[GGA-PBEsol] Co4Al5Si [C2/m]: cell volume per atom = 13.0 A^3/atom